{"compound": "cubic ZnCuTiMg", "space_group": "F-43m", "system": "pressure: 20 GPa", "method": "DFT-HSE06", "density of states N(E) averaged over approximately EF ± 0.2 eV [states/eV per atom]": 0.374, "⟨vF⟩ [10⁵ m/s]": 5.909}